Si(100)-(2×1), with one Cl on each dimer atom, etch step (*Si)2(*SiCl)SiCl + Cl2(g) → (*Si)2SiCl2 + *SiCl2 (Cl2 breaking the Si-Si dimer bond), 1.18 nm² cell; r2SCAN+rVV10 (remark: not checked against measurements); reactant adsorption energy before reaction (negative means binding): -0.18 eV; energy change from the separated reactants to the product: -1.62 eV
SiO2(101) (α-cristobalite) with a surface hydroxyl density of 4.9 nm⁻² in the form of single silanols, etch step (*CH2)2(*O)SiF + HCl(g) → (*CH2)(*O)SiClF + *CH3 (HCl breaking the Si-C back bond; CH2 in place of two of the site's O neighbours), surface area of 1.63 nm² per cell; rev-vdW-DF2//r2SCAN+rVV10 (remark: not checked against measurements); reactant adsorption energy before reaction (negative means binding): -0.48 eV; energy change from the separated reactants to the product: 0.10 eV; energy of reaction at the most stable site found, referenced to the separated reactants: -0.09 eV
clean Si(001)-(2×1) with the top three layers replaced by Ge, reaction Si2H6(g) → SiH3* + SiH3* (dissociative adsorption; the two halves go to the two atoms of one dimer) at whichever two nearby dimer atoms give the lowest path (bare Ge and bare Ge), A = 2.36 nm² per surface cell; HSE06-D3(BJ)//r2SCAN+rVV10 (remark: not checked against measurements); reactant adsorption energy (negative if bound): -0.74 eV; energy change on going from the separated reactants to the product: -2.12 eV
β-Si3N4(0001) with 6.0 NH2 and 6.0 NH per nm², reaction N-SiH2I* + N → N-SiHI* + NH (hydrogen abstraction by a radical; following N-H* + SiH2I2 → N-SiH2I* + HI; the grafted Si is bonded to one NH of the surface), 1.50 nm² cell; r2SCAN+rVV10 (remark: not checked against measurements; no other adsorption site was searched); E_ads before reaction (negative = bound): -0.11 eV
Ru(0001) with a 0.25 ML p(2×2) O overlayer in hcp hollow sites, reaction HfCl4 → HfCl3* + Cl* (dissociative adsorption), A = 1.01 nm² per surface cell; r2SCAN+rVV10 (remark: not checked against measurements); reactant adsorption energy (negative if bound): -2.81 eV; energy change on going from the separated reactants to the product: -2.68 eV